PdPt2BiTe (space group P2_1/m); HSE06 (remark: doubtful: it includes the strain energy of another functional's geometry); formation energy from the elements -0.3 eV/atom
CaFeSi2 (space group Cmcm), at 5 GPa; PBEsol; total magnetic moment per atom 0.0 Bohr magnetons per atom
AgPd2Zn (space group P4/mmm), started as P4/mmm; r²SCAN; mean atomic volume 15 Å³/atom
NbCo3Ge2 (space group P6_3/mmc); PBEsol; total magnetic moment per atom 0.0 Bohr magnetons per atom
Ta7TiAu4 (space group I4mm); PBEsol; electronic density of states near the Fermi level (within about 0.4 eV) 0.842 states/eV per atom
NiCo6Al (space group P4/mmm); PBEsol; electronic density of states near the Fermi level (within about 0.2 eV) 1.378 states/eV per atom; electron spin polarization in an energy window around EF -68.61 %; largest single-site spin moment (m_max) 1.610 μ_B; E_MCA (positive: easy axis, negative: easy plane) 0.002 meV/atom; MAE per unit volume (positive for easy-axis anisotropy) 0.035 MJ/m³; atomic orbital magnetic moment (most magnetic element) 0.068 μ_B
TiNiGe (space group P-62m), at 5 GPa; PBEsol; mean atomic volume 13 Å³/atom
Ca8Pd5AuZn2 (space group Fmm2), Fmm2 order with 17% unlike pairs; r²SCAN; density ρ 5.037 g/cm3; avg. NN distance rNN 2.842 angstrom; lattice constant a 8.134 angstrom; unit-cell edge length b 8.795 angstrom; c 21.76 angstrom
Ir3CuZn4 (space group Cmcm); optB88-vdW (remark: doubtful: it includes the strain energy of another functional's geometry); formation energy from the elements -0.2 eV/atom
C26H12F6P2S4 (space group P-1); TASK (remark: doubtful); average electron effective mass 4.40 m_e
Sc3AuIn2 (space group P4/mmm); MACE-MPA-0 (machine-learned potential) (remark: without LO-TO splitting); highest optical phonon frequency at Γ 198 cm-1
PuGe3 (space group Pm-3m); SCAN+rVV10 (remark: not the ground state); mean atomic volume 18 Å³/atom
MgLa3N (space group Pmmm), -1% biaxial strain in the (010) plane; r²SCAN+SOC; electronic density of states near the Fermi level (within about 0.2 eV) 0.972 states/eV per atom; strain energy Es 1.377 meV/atom; half-trace of the in-plane stress tensor (compression negative) -0.757 GPa
Ti3PO2 (space group P-3m1); PBEsol; mean atomic volume 11 Å³/atom
Ta2Ir5Co (space group Amm2); r²SCAN; lattice constant a 4.417 angstrom; unit-cell edge length b 5.510 angstrom; c 9.505 angstrom; density ρ 19.84 g/cm3; avg. NN distance rNN 2.688 angstrom; min. Co–1NN distance 2.680 angstrom
Fe3Al2 (space group Fdd2), -2.4% biaxial strain in the (010) plane; r²SCAN (remark: doubtful: the average over energy may be far from the value at the Fermi level itself, and can even change the other way); electronic density of states near the Fermi level (within about 0.2 eV) 0.528 states/eV per atom